{"formula": "bare monoclinic HfO2(001)", "case": "surface Hf atom (bonded to 6 O; 0.9 Å below the adsorbate-free surface's top heavy atom) beside reacted HCl (split into Cl (on Hf) and H (on O)), coverage 0.95 per nm²", "xc": "HSE06 ΔSCF on r2SCAN+rVV10 geometries", "remark": "its lab check passed, but had no case like this; the surface is metastable, as it has a lower form; its calibration, in a metal, may not carry over; other products may be lower; less sure for a transition metal in a compound", "core-level Hf 4f7/2 binding energy (from the vacuum level of the adsorbate-free surface, calibrated to one measured line) [eV]": 22.15}